DFT results

Stillinger-Weber (force field) run on ordered Hg₀.₂₅Cd₀.₇₅S₀.₅Se₀.₅ [P3m1], biaxial ε∥ = +1%, (0001) plane finished: frequency of the lowest Γ-point optical mode (negative values denote imaginary frequencies) = 46.29 1/cm
DFT (LDA) run on Cu₄TiS₄ [I-42m], at a pressure of 20 GPa finished: calculated direct band gap = 1.757 eV
DFT-PBE run on LuNi₄Sn [F-43m], biaxial ε∥ = +0.5%, (001) plane finished: D_calc = 10.17 g/cm3, average nearest-neighbor distance = 2.611 Å, min. Ni–1NN distance = 2.471 Å, maximum distance from Ni to its first-shell neighbors = 2.489 Å, lattice strain Δd/d0 of the (001) planes = -0.597 %
DFT-PBEsol run on CaSrSn2O6 [P4/mmm] finished: formation enthalpy = -2.3 eV/atom
DFT (LDA) run on PdNi [R-3m] finished: near-Fermi-level density of states (DOS, window half-width ≈ 0.2 eV) = 1.670 states/eV per atom, mean Fermi velocity ⟨vF⟩ = 2.866 10⁵ m/s, spin polarization ratio near the Fermi energy = -72.99 %, largest single-site spin moment (m_max) = 0.786 Bohr magnetons
SevenNet-l3i5+D3(BJ) (machine-learned potential) run on rutile SnO₂ [P4₂/mnm], uniaxial strain ε = +1% along [001] (remark: without LO-TO splitting) finished: highest-frequency Γ mode without LO–TO splitting = 742 1/cm [experimental value: unstrained SnO2 (rutile, P42/mnm): highest zone-centre phonon = 782 cm⁻¹ (single crystal, B2g, Raman active)]
DFT-PBE run on Al4N3F3 [C2], -2% biaxial strain in the (001) plane finished: effective mass of electrons = 0.36 mₑ
DFT-PBEsol run on Ba2SrTi3O9 [Amm2], -1.5% biaxial strain in the (001) plane, other dimensions held finished: strain energy Es = 7.817 meV/atom, mean in-plane stress (negative in compression) = -6.621 GPa
DFT-PBE run on Zr₄MgAlC₂ [P-6m2] finished: D_calc = 5.000 g/cm3, average nearest-neighbor distance = 2.517 Å, a-axis lattice constant = 3.324 Å, unit-cell edge length c = 15.28 Å, mean bond length between the Mg site and its 12 nearest neighbours = 3.334 Å
PET-MAD-S 1.6 (machine-learned potential) run on HfWN [Cm] finished: G_VRH = 117.9 GPa, Hill-averaged Young's modulus = 308.1 GPa, polycrystalline Poisson's ratio ν (Hill average) = 0.306, speed of sound (longitudinal, polycrystalline) = 5.213 km/s, speed of sound (shear waves, polycrystal) = 2.756 km/s, Debye temperature ΘD from the average sound velocity = 386.0 K
PET-MAD-S 1.6 (machine-learned potential) run on ordered In₀.₅Al₀.₅As₀.₇₅P₀.₂₅ [Pm] finished: formation enthalpy = -0.5 eV/atom
PBE+D3(BJ) run on Sr₂PbSnF₈ [P4mm] finished: effective mass of electrons = 0.66 mₑ
PET-MAD-S 1.6 (machine-learned potential) run on Nb4CS3 [P3m1] finished: volume per atom = 15 Å³ per atom
DFT-PBE run on Li2MnCoP2 [P-4m2] finished: elastic stiffness constant C33 = 114.4 GPa, elastic stiffness constant C44 = 34.21 GPa, polycrystalline Poisson's ratio ν (Hill average) = 0.238, speed of sound (longitudinal, polycrystalline) = 6.065 km/s, speed of sound (shear waves, polycrystal) = 3.554 km/s, Debye temperature ΘD from the average sound velocity = 493.2 K
DFT-PBEsol run on Ga3AlAs4 [I-42m], +3% uniaxial strain along [100] (remark: without LO-TO splitting) finished: highest-frequency Γ mode without LO–TO splitting = 347 1/cm
r²SCAN+D3(BJ) run on ordered GaTe₀.₂₅Se₀.₇₅ [P3m1] finished: calculated Eg = 0.9 eV
HSE06@PBE run on PbSiO₃ [Pm-3m], biaxial ε∥ = -1.6%, (111) plane finished: calculated direct band gap = 4.227 eV
rSCAN run on CuSn [R-3m] finished: near-Fermi-level density of states (DOS, window half-width ≈ 0.2 eV) = 0.347 states/eV per atom, mean Fermi velocity ⟨vF⟩ = 12.56 10⁵ m/s
PBE+D3(BJ) run on MoReSn2S8 [P3m1], -3% biaxial strain in the (0001) plane finished: a-axis lattice constant = 3.291 Å, unit-cell edge length c = 23.81 Å, D_calc = 5.770 g/cm3, average nearest-neighbor distance = 2.468 Å, min. Mo–1NN distance = 2.431 Å, maximum distance from Mo to its first-shell neighbors = 2.436 Å
PET-MAD-S 1.6 (machine-learned potential) run on FeS2 [Pnnm], on the lattice of FeSe2 finished: G_VRH = 69.67 GPa, Hill-averaged Young's modulus = 145.5 GPa, polycrystalline Poisson's ratio ν (Hill average) = 0.044, speed of sound (longitudinal, polycrystalline) = 6.034 km/s, speed of sound (shear waves, polycrystal) = 4.166 km/s, Debye temperature ΘD from the average sound velocity = 529.6 K [experimental value: unstrained FeS2 (phase not stated): Debye temperature = 630 K (from measurements near half the Debye temperature); unstrained FeS2 (pyrite, Pa-3): shear modulus = 132.5 GPa, Young's modulus = 299.9 GPa, Poisson's ratio = 0.137, longitudinal speed of sound = 7.9 km/s (mean value for mineral), transverse speed of sound = 5.18 km/s]
SCAN run on HfZrTi2Si8 [Amm2] finished: calculated Eg = 0.0 eV
DFT-PBE run on CdHg₅S₆ [Pm], biaxial ε∥ = -0.75%, (001) plane finished: maximum distance from Hg to its first-shell neighbors = 2.590 Å, lattice strain Δd/d0 of the (001) planes = 0.638 %
DFT-r2SCAN run on Sr₂WVO₆ [Fm-3m] finished: magnetization M = 0.0 μB/atom
SevenNet-0 (machine-learned potential) run on SrLaAlO₄ [I4mm] finished: frequency of the lowest Γ-point optical mode (negative values denote imaginary frequencies) = 104.7 1/cm